Simulation summary

formula, symmetry, system, method, average Fermi velocity [×10⁵ m/s]
IrLaGe, "I4₁md, #109", structure optimized with r2SCAN, HSE06, 4.78